Sr3YAl8 (space group R3m, No. 160) by r2SCAN meta-GGA → formation energy -0.33 eV/atom